{"compound": "perovskite VTbO3", "space_group": "Pnma", "method": "r2SCAN", "remark": "4f levels left out", "computed bandgap [eV]": 0.5}